Calculations on the Er2MgIr3 (111) surface in P4/mmm, #123 with r²SCAN yield a work function Φ of 3.79 eV.
With r²SCAN, we obtain for the (111) surface of InSnTe2 in P4/mmm a work function Φ of 4.43 eV.
Calculations on the Pd4P (100) surface in Cmmm, #65 with r²SCAN yield a work function Φ of 4.72 eV.
With r²SCAN, we obtain for the (211) surface of Th6In2O in Fm-3m a work function Φ of 3.17 eV.
With r²SCAN, we obtain for the CoNi (011) surface in Pmma, #51 a work function Φ of 4.82 eV.
With r²SCAN, we obtain for the TiIr5Si (112) surface in P4/mmm, #123 a work function Φ of 5.09 eV.
Calculations on the Sc3P (201) surface in Pnma, #62 with r²SCAN yield a work function Φ of 3.05 eV.
Calculations on the Sc6In2O (110) surface in Fm-3m, #225 with r²SCAN yield a work function Φ of 3.43 eV.
Calculations on the Co3Ni (001) surface in Pmma, #51 with r²SCAN yield a work function Φ of 4.78 eV.
Calculations on the V3P (110) surface in I-4, #82 with r²SCAN yield a work function Φ of 3.78 eV.
With r²SCAN, we obtain for the (0001) surface of AlB2-type ZrB2 in P6/mmm a work function Φ of 3.68 eV. As measured, it has a work function of 4.58 eV (single crystal, (0001) face).
With r²SCAN, we obtain for the TaW4 (103) surface in C2/m, #12 a work function Φ of 4.79 eV.
With r²SCAN, we obtain for the HoCoNi2Be2 (021) surface in Cmmm, #65 a work function Φ of 4.15 eV.
Calculations on the (121) surface of Zr3P in Pnma with r²SCAN yield a work function Φ of 3.73 eV.
With r²SCAN, we obtain for the cementite-type Pd3P (110) surface a work function Φ of 5.00 eV.
With r²SCAN, we obtain for the Sc6In2N (111) surface in Fm-3m, #225 a work function Φ of 3.90 eV.